First-principles data

## La<sub>2</sub>SbSe (No. 227)
HSE06 results
computed energy band gap: 0.00 eV

## Ti<sub>4</sub>Mo (No. 87), +1.5% uniaxial strain along [100], other dimensions held
PBEsol results
computed energy band gap: 0.00 eV

## Ba<sub>2</sub>ZnP<sub>2</sub> (No. 36)
PBEsol results
computed energy band gap: 0.15 eV

## Fe<sub>7</sub>Al (No. 139)
HSE06 results
computed energy band gap: 0.00 eV

## Sr<sub>6</sub>TaO<sub>8</sub> (No. 225), -3% biaxial strain in the (001) plane
PBEsol results
computed energy band gap: 0.00 eV

## Cu<sub>3</sub>Ga (No. 221)
HISS results
computed energy band gap: 0.00 eV

## Sr3MoO6 (C2/m), -2.25% uniaxial strain along [010]
B3LYP results
computed energy band gap: 4.03 eV

## Ni4Mo3WO16 (C2)
HSE06 results
computed energy band gap: 2.88 eV

## LaNi<sub>7</sub>O<sub>12</sub> (No. 204), at 3 GPa
HSE06 results
computed energy band gap: 0.00 eV

## monoclinic BaBiO<sub>3</sub> (No. 12), +3% uniaxial strain along [001]
r2SCAN results
computed energy band gap: 0.28 eV

## Sc<sub>2</sub>Nb<sub>2</sub>Fe<sub>2</sub>SiGe<sub>3</sub> (No. 8), +1.5% biaxial strain in the (100) plane, other dimensions held
HSE06 results
computed energy band gap: 0.00 eV

## Ni2TeSe3 (C2/m)
LDA results
computed energy band gap: 0.00 eV

## Ba<sub>2</sub>TiSnS<sub>6</sub> (No. 99), -0.8% biaxial strain in the (001) plane
HSE06 results
computed energy band gap: 0.57 eV

## Ir<sub>4</sub>P<sub>4</sub>Se<sub>3</sub>S (No. 146)
HLE16 results
computed energy band gap: 1.48 eV

## HfTaO<sub>4</sub> (No. 129)
LDA results
computed energy band gap: 0.00 eV

## Pd2TeSeS2 (P1), +0.5% (001) biaxial strain
HSE06 results
computed energy band gap: 1.09 eV